Computed values

- InGaZnO4 [P2/m], Sn on In's site next to a vacancy of In, Ga and Zn ordered in rows, charge -1, spin 1/2, on the In site with 6 O at a mean 2.19 Å and the In site with 6 O at a mean 2.19 Å, about C1 symmetry, nucleus: In with 6 O at 2.14 to 2.22 Å, 5.07 Å from the atom with the most spin: DD-PBE0 on HSE06 geometries (remark: the sign means little, as η is near 1) ¹¹⁵In nuclear quadrupole coupling constant 157 MHz
- bixbyite In2O3 [Ia-3], Ga on In's site next to a vacancy of In, charge 0, spin 1/2, on the In site with 6 O at a mean 2.19 Å and the In site with 6 O at a mean 2.19 Å, about C1 symmetry, nucleus: In with 6 O at 2.13 to 2.45 Å, 2.45 Å from the atom with the most spin: PBEsol on HSE06 geometries ¹¹⁵In nuclear quadrupole coupling constant 212 MHz, spin-up minus spin-down electron count in the atom's Voronoi cell -0.001 electrons